{"compound": "Cl-substituted 4H-SiC(0001):OH (initially one OH per top-layer Si, 6.1 OH nm⁻² replaced)", "system": "periodic surface cell, 0.98 nm² in area", "method": "HSE06//r2SCAN+rVV10", "remark": "on the hexagonally stacked one of this polytype's two terraces; r2SCAN+rVV10 missed its lab check on level shifts; the starting surface has a lower form", "E_v of the slab's upper half relative to E_vac [eV]": -7.01, "LUMO level of the upper half of the slab relative to vacuum [eV]": -3.67}
{"compound": "GaN(10-10), bare before modification, with each of 3.0 N per nm² replaced by 3 Cl", "system": "periodic surface cell, 0.99 nm² in area", "method": "HSE06//r2SCAN+rVV10", "remark": "a rebuilt layer, which a real surface needn't reach", "E_v of the slab's upper half relative to E_vac [eV]": -6.84, "LUMO level of the upper half of the slab relative to vacuum [eV]": -3.45}
{"compound": "AlN(10-10), bare before modification, with each of 3.2 N per nm² replaced by 3 F", "system": "periodic surface cell, 0.93 nm² in area", "method": "HSE06//r2SCAN+rVV10", "E_v of the slab's upper half relative to E_vac [eV]": -10.51, "LUMO level of the upper half of the slab relative to vacuum [eV]": -4.36}
{"compound": "Cl-terminated Si(100)-(2×1), one Cl per dimer atom, after substituting F for 1.7 Cl per nm²", "system": "periodic surface cell, 1.18 nm² in area", "method": "r2SCAN+rVV10", "remark": "this method missed its lab check on level shifts", "E_v of the slab's upper half relative to E_vac [eV]": -6.30, "LUMO level of the upper half of the slab relative to vacuum [eV]": -5.02}
{"compound": "initially bare MgO(100), after adsorbing 2.8 HF per nm²", "system": "1.41 nm² cell", "method": "r2SCAN+rVV10", "remark": "a rebuilt layer, which a real surface needn't reach", "E_v of the slab's upper half relative to E_vac [eV]": -6.13, "LUMO level of the upper half of the slab relative to vacuum [eV]": -1.38}
{"compound": "Si0.5Ge0.5(100), with OH on each dimer's Si and H on its Ge, on alternate sides of the row, after replacing 0.8 OH per nm² by Cl", "system": "1.23 nm² cell", "method": "r2SCAN+rVV10", "remark": "one random arrangement of the alloy; this method missed its lab check on level shifts", "E_v of the slab's upper half relative to E_vac [eV]": -5.21, "LUMO level of the upper half of the slab relative to vacuum [eV]": -3.87}
{"compound": "a rearranged form of bare monoclinic HfO2(001), after replacing 11.4 O per nm² by 2 F each", "system": "1.05 nm² cell", "method": "r2SCAN+rVV10", "remark": "a rebuilt layer, which a real surface needn't reach", "E_v of the slab's upper half relative to E_vac [eV]": -7.95, "LUMO level of the upper half of the slab relative to vacuum [eV]": -2.87}
{"compound": "rearranged NH2- and NH-terminated amorphous Si3N4 surface in which 1.7 NH2 groups per nm² have been replaced by fluorine", "system": "periodic surface cell, 1.16 nm² in area", "method": "r2SCAN+rVV10", "remark": "one patch of a glass that a learned potential made", "E_v of the slab's upper half relative to E_vac [eV]": -5.49, "LUMO level of the upper half of the slab relative to vacuum [eV]": -1.09}
{"compound": "rutile-type TiO2(110) slab with 1.7 HBr per nm² adsorbed on its originally bare surface", "system": "periodic surface cell, 1.15 nm² in area", "method": "HSE06//r2SCAN+rVV10", "remark": "sensitive to the slab's thickness", "E_v of the slab's upper half relative to E_vac [eV]": -8.27, "LUMO level of the upper half of the slab relative to vacuum [eV]": -5.05}
{"compound": "hydroxylated α-Al2O3(0001) (15.3 μ-OH nm⁻²) after Br-for-OH substitution at 10.2 nm⁻²", "system": "periodic surface cell, 1.37 nm² in area", "method": "HSE06//r2SCAN+rVV10", "remark": "a rebuilt layer, which a real surface needn't reach", "E_v of the slab's upper half relative to E_vac [eV]": -7.99, "LUMO level of the upper half of the slab relative to vacuum [eV]": -2.75}
{"compound": "initially clean, siloxane-capped alpha-quartz SiO2(0001) after adsorption of 3.5 × 10¹⁴ HCl molecules/cm²", "system": "periodic surface cell, 1.44 nm² in area", "method": "r2SCAN+rVV10", "remark": "a rebuilt layer, which a real surface needn't reach", "E_v of the slab's upper half relative to E_vac [eV]": -8.17, "LUMO level of the upper half of the slab relative to vacuum [eV]": -1.78}
{"compound": "a rearranged form of fluorinated monoclinic ZrO2(-111), with F, after replacing 0.8 O per nm² by 2 F each", "system": "1.33 nm² cell", "method": "r2SCAN+rVV10", "remark": "a rebuilt layer, which a real surface needn't reach", "E_v of the slab's upper half relative to E_vac [eV]": -9.58, "LUMO level of the upper half of the slab relative to vacuum [eV]": -4.27}